Computed values

1. InSb5Se4Te5 (space group Cm), sheet, 1 layer: HSE06+D3 calculated minimum direct band gap 1.088 eV